NiMnS2 (R3m) by r²SCAN+rVV10, at 0 K, by one route -> P_s 43.2 μC/cm²
NaLiGeO3 (C2) by r²SCAN, at 0 K, by one route -> P_s 63.5 μC/cm²